Simulation summary

r2SCAN+rVV10 run on biaxially strained H-covered Si(001)-(2×1), ε = −3.0%, neutral P atom on Si's site, 2.22 nm² cell (remark: this method missed its lab check) finished: surface-layer segregation energy, referenced to the ninth layer, negative if favourable = 0.31 eV, E_seg(9→2), negative = favourable = 0.00 eV, third-layer segregation energy between the dimer rows, referenced to the ninth layer, negative if favourable = 0.28 eV, ΔE_seg (L9 → L3, sub-dimer-row site), <0 favourable = -0.10 eV, fourth-layer segregation energy between the dimer rows, referenced to the ninth layer, negative if favourable = 0.17 eV, fourth-layer segregation energy under a dimer row, referenced to the ninth layer, negative if favourable = -0.08 eV